Q: What does DFT (r2SCAN) give for TlMnRuO₆ (space group P312, trigonal)?
A: The width of the magnon spectrum is 49 meV and the maximum magnon velocity v_max is 13 km s⁻¹.

Task: estimate the DFT (r2SCAN) result for CoIr₂Te₆ (space group C2/m, monoclinic).
Answer: width of the magnon spectrum 256 meV